Computed values

With HSE06+D3, we obtain for orthorhombic BaZn2As2 (#62) a formation energy of -0.8 eV/atom.

Calculations on orthorhombic SnTa2O6 (#60) with HSE yield a formation energy of -2.5 eV/atom.

Calculations on Be2GeO4 (I-4) with r²SCAN yield a mean linear thermal expansion at 300 K in the full quasi-harmonic approximation by r2SCAN of 4.0 10⁻⁶/K, a share of the positive part of the expansion at 300 K that modes with a negative Grüneisen parameter cancel, by r2SCAN of 2 % and a ratio of the lattice thermal conductivity to the linear expansion at 300 K in r2SCAN of 14.27 MW/m.

Calculations on CuZnSn (F-43m) with r²SCAN yield a redness a* less yellowness b* of 15.